Formula & Case & Method & Remark & Result \\
\hline
Ge(111), with one H on each top Ge atom & etch step (*Ge)GeBr3 → *GeBr + GeBr2(g) (GeBr2 leaving), 1.25 nm² cell & transition-state theory on HSE06-D3(BJ)//r²SCAN+rVV10 & r2SCAN+rVV10 missed its lab check on barriers & lg(k/s⁻¹) for surmounting the energy barrier at 25 °C -6.0; lg(k/s⁻¹) for surmounting the energy barrier at 250 °C 2.1; lg(k/s⁻¹) for surmounting the energy barrier at 600 °C 6.4 \\
low-cristobalite SiO₂(101) carrying 4.9 NH₂ per 100 Å² & reaction N-H* + BCl3 → N-BCl2* + HCl (first ligand exchange), 1.63 nm² surface cell & transition-state theory on HSE06-D3(BJ)//r²SCAN+rVV10 with a ωB97M-V cluster correction & r2SCAN+rVV10 missed its lab check on barriers; the products lie above the transition state; the surface is metastable, as it has a lower form & base-10 logarithm of the forward reaction rate constant (s⁻¹) from the adsorbed complex at 100 °C 3.4; base-10 logarithm of the forward reaction rate constant (s⁻¹) from the adsorbed complex at 200 °C 5.4; base-10 logarithm of the forward reaction rate constant (s⁻¹) from the adsorbed complex at 300 °C 6.7; base-10 logarithm of the forward reaction rate constant (s⁻¹) from the adsorbed complex at 400 °C 7.7 \\
Si(100)-2×1 surface with one OH and one H per dimer and all OH groups aligned on one side of the row & reaction O-H* + AlMe2(OiPr) → O-AlMe(OiPr)* + CH4 (first ligand exchange), 1.18 nm² surface cell & transition-state theory on HSE06-D3(BJ)//r²SCAN+rVV10 with a ωB97M-V cluster correction & r2SCAN+rVV10 missed its lab check on barriers & base-10 logarithm of the forward reaction rate constant (s⁻¹) from the adsorbed complex at 100 °C 1.3; base-10 logarithm of the forward reaction rate constant (s⁻¹) from the adsorbed complex at 200 °C 3.6; base-10 logarithm of the forward reaction rate constant (s⁻¹) from the adsorbed complex at 300 °C 5.2; base-10 logarithm of the forward reaction rate constant (s⁻¹) from the adsorbed complex at 400 °C 6.2 \\
β-Si3N4(0001) with 6.0 NH2 and 6.0 NH per nm² & reaction N-Zr(NH2)(NMe2)2* + NH3 → N-Zr(NH2)2(NMe2)* + HNMe2 (co-reactant's ligand exchange; following N-H* + Zr(NMe2)4 → N-Zr(NMe2)3* + HNMe2 and then N-Zr(NMe2)3* + NH3 → N-Zr(NH2)(NMe2)2* + HNMe2; the grafted Zr is bonded to one NH and one NH2 of the surface), 1.50 nm² cell & transition-state theory on rev-vdW-DF2//r²SCAN+rVV10 & r2SCAN+rVV10 missed its lab check on barriers; the products lie above the transition state & base-10 logarithm of the forward reaction rate constant (s⁻¹) from the adsorbed complex at 300 °C 7.2; base-10 logarithm of the forward reaction rate constant (s⁻¹) from the adsorbed complex at 400 °C 8.1 \\
Si0.5Ge0.5(100)-(2×1), with one Cl on each dimer atom & etch step (*Ge)GeCl3 → *GeCl + GeCl2(g) (GeCl2 leaving; once the site has reacted with 2 HCl), at the Ge that starts bonded to Cl at 2.15, Cl at 2.15, Cl at 2.16 and Ge at 2.49 Å, whose 2.15 Å bond breaks, whose 2.49 Å bond breaks, 1.22 nm² cell & transition-state theory on r²SCAN+rVV10 & this method missed its lab check on barriers; includes the strain of a crowded layer; one random arrangement of the alloy & lg(k/s⁻¹) for surmounting the energy barrier at 25 °C -3.4; lg(k/s⁻¹) for surmounting the energy barrier at 250 °C 3.8; lg(k/s⁻¹) for surmounting the energy barrier at 600 °C 7.6 \\
hydroxylated m-HfO₂(1̄11) with 2.3 terminal OH, 2.3 bridging OH and 2.3 H₂O per nm² & reaction O-H* + WF6 → O-WF5* + HF (first ligand exchange), 1.31 nm² surface cell & transition-state theory on r²SCAN+rVV10 & this method missed its lab check on barriers; a higher saddle may lie on the way; the products lie above the transition state & base-10 logarithm of the forward reaction rate constant (s⁻¹) from the adsorbed complex at 100 °C -1.7; base-10 logarithm of the forward reaction rate constant (s⁻¹) from the adsorbed complex at 200 °C 1.5; base-10 logarithm of the forward reaction rate constant (s⁻¹) from the adsorbed complex at 300 °C 3.5; base-10 logarithm of the forward reaction rate constant (s⁻¹) from the adsorbed complex at 400 °C 5.0 \\